First-principles data

DFT-PBE gives hcp yttrium [P6_3/mmc] (+1% biaxial strain parallel to (0001)) a mean density of states in a window of roughly ±0.2 eV centred on E_F of 1.909 states/eV per atom and a Fermi velocity averaged over the Fermi surface of 2.684 10⁵ m/s.

PW91 predicts that NbRu3Al2 [P-3m1] has a mean density of states in a window of roughly ±0.2 eV centred on E_F of 0.465 states/eV per atom.

DFT (LDA) gives AlB2-type NbB2 [P6/mmm] a mean density of states in a window of roughly ±0.2 eV centred on E_F of 0.340 states/eV per atom and a Fermi velocity averaged over the Fermi surface of 8.241 10⁵ m/s.

r2SCAN+D3(BJ) gives Ti3CN2 [P-3m1] (keeping the Hf3CN2 lattice) a mean density of states in a window of roughly ±0.2 eV centred on E_F of 0.497 states/eV per atom.

DFT-PBE predicts that hcp Ag [P63/mmc] (started as hcp) has a mean density of states in a window of roughly ±0.2 eV centred on E_F of 0.295 states/eV per atom, a Fermi velocity averaged over the Fermi surface of 12.99 10⁵ m/s and an E − E_fcc of 0.63 meV/atom.

DFT-PBEsol gives VMoN2 [Imm2] a mean density of states in a window of roughly ±0.2 eV centred on E_F of 0.463 states/eV per atom, a Fermi velocity averaged over the Fermi surface of 4.120 10⁵ m/s, a modulus of rigidity (Hill average) of 244.7 GPa, a Young's modulus E in the Hill approximation of 602.1 GPa, a direction-averaged ω_p of 4.992 eV and a product of resistivity and electron mean free path, averaged over directions of 8.700 10⁻¹⁶ Ω m².

DFT-PBE predicts that A15 trivanadium silicide [Pm-3n] (keeping the V3Co lattice) has a mean density of states in a window of roughly ±0.2 eV centred on E_F of 1.439 states/eV per atom.

MS2 predicts that ScPd2Al [Fm-3m] (keeping the ScPd2Sn lattice) has a mean density of states in a window of roughly ±0.2 eV centred on E_F of 0.486 states/eV per atom and a Fermi velocity averaged over the Fermi surface of 6.551 10⁵ m/s.

DFT-PBE predicts that B2 RuGa has a mean density of states in a window of roughly ±0.2 eV centred on E_F of 0.944 states/eV per atom, a Fermi velocity averaged over the Fermi surface of 4.593 10⁵ m/s, a modulus of rigidity (Hill average) of 91.80 GPa, a Young's modulus E in the Hill approximation of 239.2 GPa, a C11 of 296.4 GPa and a C12 of 154.6 GPa.

vdW-DF-cx predicts that gamma-TiAl [P4/mmm] (at 10 GPa) has a mean density of states in a window of roughly ±0.2 eV centred on E_F of 0.857 states/eV per atom, a Fermi velocity averaged over the Fermi surface of 3.867 10⁵ m/s, a direction-averaged ω_p of 5.178 eV, an ab-plane unscreened plasma frequency of 5.358 eV, a c-axis Drude plasma frequency of 4.798 eV and a product of resistivity and electron mean free path, averaged over directions of 8.153 10⁻¹⁶ Ω m².

DFT (LDA) predicts that Heusler LiNi2Sn has a mean density of states in a window of roughly ±0.2 eV centred on E_F of 0.569 states/eV per atom and a Fermi velocity averaged over the Fermi surface of 5.664 10⁵ m/s.

DFT-PBEsol gives TiMoAl2 [I4/mmm] a mean density of states in a window of roughly ±0.2 eV centred on E_F of 0.591 states/eV per atom, a Fermi velocity averaged over the Fermi surface of 4.606 10⁵ m/s, a direction-averaged ω_p of 5.010 eV, an ab-plane unscreened plasma frequency of 4.441 eV, a c-axis Drude plasma frequency of 5.987 eV and a product of resistivity and electron mean free path, averaged over directions of 10.40 10⁻¹⁶ Ω m².

PBE+rVV10L gives rock-salt tin antimonide [Fm-3m] a mean density of states in a window of roughly ±0.2 eV centred on E_F of 0.460 states/eV per atom, a Fermi velocity averaged over the Fermi surface of 13.29 10⁵ m/s, a modulus of rigidity (Hill average) of 26.40 GPa, a Young's modulus E in the Hill approximation of 68.35 GPa, a C11 of 132.0 GPa and a C12 of 17.19 GPa.

DFT (r2SCAN) predicts that CsCl-type TaMo has a mean density of states in a window of roughly ±0.2 eV centred on E_F of 0.615 states/eV per atom, a Fermi velocity averaged over the Fermi surface of 7.631 10⁵ m/s, a direction-averaged ω_p of 8.019 eV and a product of resistivity and electron mean free path, averaged over directions of 6.955 10⁻¹⁶ Ω m².

DFT-PBE predicts that strontium monosilicide [Cmcm] (keeping the BaSi lattice) has a mean density of states in a window of roughly ±0.2 eV centred on E_F of 0.401 states/eV per atom.

DFT-PBE predicts that NiAs-type SnCu (-2.4% biaxial strain parallel to (0001)) has a mean density of states in a window of roughly ±0.2 eV centred on E_F of 0.338 states/eV per atom, a Fermi velocity averaged over the Fermi surface of 10.91 10⁵ m/s, an energy relative to the unstrained structure of 11.98 meV/atom and a ⟨σ_∥⟩ (tension positive) of -3.869 GPa.

DFT-PBEsol gives antiperovskite Ti3InC [Pm-3m] a mean density of states in a window of roughly ±0.2 eV centred on E_F of 0.673 states/eV per atom, a direction-averaged ω_p of 2.831 eV and a product of resistivity and electron mean free path, averaged over directions of 16.10 10⁻¹⁶ Ω m².

DFT-PBEsol predicts that HfZrTiN3 [I4mm] has a mean density of states in a window of roughly ±0.2 eV centred on E_F of 0.347 states/eV per atom, a modulus of rigidity (Hill average) of 167.7 GPa, a Young's modulus E in the Hill approximation of 417.5 GPa, a C11 of 505.5 GPa, a C12 of 214.4 GPa and a C13 of 115.9 GPa.

LAK gives TaTiNbN3 [I4mm] a mean density of states in a window of roughly ±0.2 eV centred on E_F of 0.427 states/eV per atom.

DFT-PBEsol predicts that Os [P63/mmc] (at 6 GPa) has a mean density of states in a window of roughly ±0.2 eV centred on E_F of 0.562 states/eV per atom, a Fermi velocity averaged over the Fermi surface of 8.116 10⁵ m/s, a direction-averaged ω_p of 8.696 eV, an ab-plane unscreened plasma frequency of 8.197 eV, a c-axis Drude plasma frequency of 9.616 eV and a product of resistivity and electron mean free path, averaged over directions of 5.446 10⁻¹⁶ Ω m².

DFT (LDA) predicts that MoPt2-type VPt2 [Immm] has a mean density of states in a window of roughly ±0.2 eV centred on E_F of 0.667 states/eV per atom and a Fermi velocity averaged over the Fermi surface of 4.753 10⁵ m/s.

DFT (LDA) gives CsCl-type rhodium aluminide (external pressure of 1.5 GPa) a mean density of states in a window of roughly ±0.2 eV centred on E_F of 0.265 states/eV per atom and a Fermi velocity averaged over the Fermi surface of 5.241 10⁵ m/s.

WC predicts that NbRuRhCu [P4mm] (keeping the NbRuRhAl lattice) has a mean density of states in a window of roughly ±0.2 eV centred on E_F of 0.645 states/eV per atom and a Fermi velocity averaged over the Fermi surface of 3.484 10⁵ m/s.

LDA (VWN) predicts that α-thallium metal has a mean density of states in a window of roughly ±0.2 eV centred on E_F of 0.430 states/eV per atom and a Fermi velocity averaged over the Fermi surface of 10.87 10⁵ m/s.